Simulation summary

1. CrMnRuSb (space group F-43m), (110)-oriented surface, 4.3 Å film: PBEsol+SOC (remark: doubtful: the cells may be in different spin or electronic states, so their differences needn't come from the stated change) total magnetic moment per atom 1.96 μ_B/atom
2. FePt3 (space group P4/mmm), Ir-on-Pt substitution (Ir_Pt) (site 2 of 2), 1 in 24: GGA-PBEsol DOS near E_F (about ±0.4 eV) 0.945 states/eV per atom, spin polarization near the Fermi level -2.35 %, total magnetic moment per cell 0.120 Bohr magnetons, largest on-site spin moment 3.289 Bohr magnetons
3. K2Mg2Si2O7 (space group P-31m), neutral Si vacancy defect (Vac_Si), 39-atom cell: GGA-PBEsol theoretical largest energy gap near the Fermi level 3.683 eV, theoretical ε(lowest unoccupied) − ε(highest occupied) 0.000 eV
4. palladium diselenide (PdSe2) (space group Pa-3), Nb-on-Pd substitution (Nb_Pd), 1 in 8: HSEsol DOS near E_F (about ±0.4 eV) 0.460 states/eV per atom